Computed values

We ran DFT (r2SCAN) on B trapped at a vacancy of Ni in NiSi [Pnma] (B next to 4 Si and 1 Ni) and found that its shortest B-Si distance is 2.00 Å, its shortest B-Ni distance is 2.07 Å and its distance of B from the nearest ideal Ni site (a vacated one) is 0.70 Å.
When B substituting for Si at the Σ11 (113)[1-10] symmetric tilt grain boundary in fluorite CoSi2 (1.07 solute atoms per nm²) is calculated with DFT (r2SCAN), the shortest B-Si distance is 2.05 Å, the shortest B-Co distance is 2.10 Å and the expansion normal to the boundary, relative to the clean one is -0.05 Å.
We ran DFT (r2SCAN) on B substituting for Si at the (113) twin boundary in C54 TiSi2 (1.4 solute atoms per nm², with a the shortest axis and c the longest) and found that its shortest B-Si distance is 2.03 Å, its shortest B-Ti distance is 2.46 Å, its Bader charge of the B solute is -1.94 e and its expansion normal to the boundary, relative to the clean one is -0.12 Å.
When B trapped at a vacancy of Rh in RhSi [Pnma] (B next to 3 Si and 2 Rh) is calculated with DFT (r2SCAN), the shortest B-Si distance is 2.06 Å, the shortest B-Rh distance is 2.11 Å and the distance of B from the nearest ideal Rh site (a vacated one) is 1.42 Å.